Calculated properties

compound	symmetry	method	result
BaPdAgGa	R3m	HSE06	density of states within about 0.2 eV of the Fermi energy 0.463 states/eV per atom; Fermi velocity averaged over the Fermi surface 6.582 10⁵ m/s
TiRuAuSn	I-4m2	LDA	density of states within about 0.2 eV of the Fermi energy 0.858 states/eV per atom; Fermi velocity averaged over the Fermi surface 2.416 10⁵ m/s
Pb2Si3C4Ge	No. 119	PBEsol	density of states within about 0.2 eV of the Fermi energy 0.144 states/eV per atom
Ga3Ir4Si	No. 123	HSE06	density of states within about 0.2 eV of the Fermi energy 0.219 states/eV per atom